First-principles data

* Ru(0001) (clean) vs. a-SiO₂ (4.1 OH nm⁻²), initial uptake of tricarbonyl(1,3-cyclohexadiene)ruthenium after the inhibitor 3-hexyne (100 Pa; a full layer wherever it stays), gas-phase precursor at a pressure of 10 Pa: transition-state theory on rev-vdW-DF2//r2SCAN+rVV10 (no better than guessing on published processes) (remark: this method missed its lab check on sticking probabilities; first steps on ideal surfaces, not a film's selectivity; one patch of a glass that a learned potential made; the limits are for a further step that takes 1 s or no time; the slab has a lower form; this approach missed its lab check on selectivity; uptake on Ru(0001) is rough; uptake on SiO2 may be too low) lower bound on the orders of magnitude by which uptake is faster on Ru(0001) than on SiO₂ at 150 °C -18.4, lower bound on the orders of magnitude by which uptake is faster on Ru(0001) than on SiO₂ at 250 °C -15.3, lower bound on the orders of magnitude by which uptake is faster on Ru(0001) than on SiO₂ at 350 °C -13.8, upper bound of log_10(r_Ru(0001)/r_SiO₂), r = uptake rate, at 150 °C -9.1, upper bound of log_10(r_Ru(0001)/r_SiO₂), r = uptake rate, at 250 °C -6.0, upper bound of log_10(r_Ru(0001)/r_SiO₂), r = uptake rate, at 350 °C -6.1